At the r2SCAN+rVV10 level, the band of the antisymmetric Si-H stretch of SiH2 bonded to two Si (one mode per cell) at the reacting site after the step Si2H6(g) → Si2H5* + H* (at the two atoms of one dimer (bare Si and bare Si)) on Si(001)-(2×1) surface terminated with hydrogen except at the reaction site (2.4 nm² supercell) (remark: not checked against measurements; this method's intensities are noisy on Si and Ge, and weak ones by twofold or more; the product may have lower forms) shows an absolute IR intensity A per cell (E-field perpendicular to the surface) of 15 km/mol.
At the DFT-PBEsol level, the band of the rock of CH3 bonded to N (the 3rd highest in wavenumber of 4 such; one mode per cell) at the reacting site before the step O-H* + O-SiMe2(NMe2)* → (O)2SiMe2* + HNMe2 (earlier: SiMe2(NMe2)2 binds at O-H and loses NMe2 as HNMe2) on a-SiO2 (4.1 OH/nm²) (1.5 nm² supercell) (remark: not checked against measurements; one small patch, and a learned potential made the glass; rough, from few k-points) shows a sum of the two in-plane components of the infrared intensity per cell of 1.3 km/mol.